Calculated properties

gaseous IrCp(SMe2)⁺, doublet, cation of: (cyclopentadienyl)(dimethyl sulfide)iridium by ωB97X-D3(BJ) -> length of the shortest bond between central Ir and ligand C 2.082 angstrom, largest Ir–C separation between centre and ligand 2.248 angstrom, d(Ir–S) 2.286 angstrom, angle at Ir between the Cp ring center and S 144 degrees
gaseous IrCp(CO)(PMe3)⁻, doublet, anion of: carbonyl(cyclopentadienyl)(trimethylphosphine)iridium by ωB97X-D3(BJ) (remark: the ion is at best metastable) -> length of the shortest bond between central Ir and ligand C 1.824 angstrom, largest Ir–C separation between centre and ligand 2.947 angstrom, d(Ir–P) 2.177 angstrom, angle between the Ir–C bond and the Ir–Cp centroid vector 138 degrees, carbon–iridium–phosphorus angle 96 degrees, angle at Ir between the Cp ring center and P 126 degrees
gaseous IrCp(thf)⁺, doublet, cation of: (cyclopentadienyl)(tetrahydrofuran)iridium by ωB97X-D3(BJ) -> length of the shortest bond between central Ir and ligand C 2.105 angstrom, largest Ir–C separation between centre and ligand 2.256 angstrom, d(Ir–O) 2.042 angstrom, angle at Ir between the Cp ring center and O 152 degrees
gaseous Ir(CO)3⁺, singlet, cation of: tricarbonyliridium by ωB97X-D3(BJ) -> length of the shortest bond between central Ir and ligand C 1.832 angstrom, largest Ir–C separation between centre and ligand 1.981 angstrom, smallest C–Ir–C bond angle 90 degrees, max. bond angle C-Ir-C 180 degrees
gaseous Ir(CO)3(NO)⁻, doublet, anion of: tricarbonyl(nitrosyl)iridium by ωB97X-D3(BJ) -> length of the shortest bond between central Ir and ligand C 1.896 angstrom, largest Ir–C separation between centre and ligand 1.910 angstrom, d(Ir–N) 1.975 angstrom, smallest C–Ir–C bond angle 100 degrees, max. bond angle C-Ir-C 127 degrees, smallest angle between Ir–C and Ir–N bonds at the same Ir atom 101 degrees
gaseous Ir(MeCp)(chd)⁺, doublet, cation of: (1,3-cyclohexadiene)(methylcyclopentadienyl)iridium by ωB97X-D3(BJ) -> length of the shortest bond between central Ir and ligand C 2.150 angstrom, largest Ir–C separation between centre and ligand 2.221 angstrom, MeCp-Ir-chd angle 163 degrees
gaseous IrCp(SMe2), name: (cyclopentadienyl)(dimethyl sulfide)iridium by ωB97X-D3(BJ) (remark: a ground state's spin is unsure) -> length of the shortest bond between central Ir and ligand C 2.142 angstrom, largest Ir–C separation between centre and ligand 2.250 angstrom, d(Ir–S) 2.086 angstrom, angle at Ir between the Cp ring center and S 178 degrees
gaseous IrCp(C2H4)2⁺, doublet, cation of: (cyclopentadienyl)bis(ethylene)iridium by ωB97X-D3(BJ) -> length of the shortest bond between central Ir and ligand C 2.170 angstrom, largest Ir–C separation between centre and ligand 2.241 angstrom, C2H4-Ir-C2H4 angle 94 degrees, smallest C2H4-Ir-Cp angle 129 degrees, largest C2H4-Ir-Cp angle 132 degrees
gaseous IrCp(CO)(py), py: pyridine by PBE0-D3(BJ) -> shortest Ir-C bond length (center to ligand) 1.810 angstrom, maximum centre–ligand Ir–C bond distance 2.307 angstrom, Ir-N internuclear separation (center-ligand) 2.044 angstrom, IAO net atomic charge on the central iridium atom 0.56 e, central-atom Ir charge from Bader charge analysis 0.53 e
gaseous IrCp(CO)(NMe3) by PBE0-D3(BJ) -> shortest Ir-C bond length (center to ligand) 1.802 angstrom, maximum centre–ligand Ir–C bond distance 2.309 angstrom, Ir-N internuclear separation (center-ligand) 2.157 angstrom, IAO net atomic charge on the central iridium atom 0.51 e, central-atom Ir charge from Bader charge analysis 0.47 e
gaseous IrCp(PF3)⁺, doublet, cation of: (cyclopentadienyl)(trifluorophosphine)iridium by ωB97X-D3(BJ) -> length of the shortest bond between central Ir and ligand C 2.127 angstrom, largest Ir–C separation between centre and ligand 2.254 angstrom, d(Ir–P) 2.211 angstrom, angle at Ir between the Cp ring center and P 131 degrees
gaseous Ir(MeCp)(C2H4)2⁻, doublet, anion of: bis(ethylene)(methylcyclopentadienyl)iridium by ωB97X-D3(BJ) (remark: the ion is at best metastable) -> length of the shortest bond between central Ir and ligand C 2.070 angstrom, largest Ir–C separation between centre and ligand 2.745 angstrom, C2H4-Ir-C2H4 angle 100 degrees, smallest C2H4-Ir-MeCp angle 126 degrees, largest C2H4-Ir-MeCp angle 134 degrees
gaseous Ir(MeCp)(C2H4)2 by PBE0-D3(BJ) -> shortest Ir-C bond length (center to ligand) 2.100 angstrom, maximum centre–ligand Ir–C bond distance 2.273 angstrom, IAO net atomic charge on the central iridium atom 0.87 e, central-atom Ir charge from Bader charge analysis 0.60 e
gaseous IrCp(CO)(CNMe), CNMe: methyl isocyanide by PBE0-D3(BJ) -> shortest Ir-C bond length (center to ligand) 1.831 angstrom, maximum centre–ligand Ir–C bond distance 2.288 angstrom, IAO net atomic charge on the central iridium atom 0.62 e, central-atom Ir charge from Bader charge analysis 0.53 e
gaseous Ir(EtCp)(CO)2⁺, doublet, cation of: dicarbonyl(ethylcyclopentadienyl)iridium by ωB97X-D3(BJ) -> length of the shortest bond between central Ir and ligand C 1.929 angstrom, largest Ir–C separation between centre and ligand 2.265 angstrom, carbon–iridium–carbon angle 94 degrees, C-Ir-EtCp angle 131 degrees
gaseous Ir(MeCp)(CO)2, name: dicarbonyl(methylcyclopentadienyl)iridium by ωB97X-D3(BJ) -> length of the shortest bond between central Ir and ligand C 1.857 angstrom, largest Ir–C separation between centre and ligand 2.285 angstrom, carbon–iridium–carbon angle 89 degrees, smallest C-Ir-MeCp angle 135 degrees, largest C-Ir-MeCp angle 136 degrees